We ran HSE06 on scandium substituting for hafnium adjacent to silicon substituting for hafnium in monoclinic HfO<sub>2</sub> in P2<sub>1</sub>/c (charge 0, spin 1/2, about C1 symmetry, nucleus: Sc with 6 O at 2.05 to 2.27 Å, part of the defect, 3.04 Å from the atom with the most spin) (remark: transition-metal guests' couplings missed their lab check; a lower, rearranged state exists) and found that its isotropic component of the ⁴⁵Sc hyperfine interaction is 0.36 MHz and its b(⁴⁵Sc) (where A<sub>∥</sub> = a + 2b) is 0.79 MHz.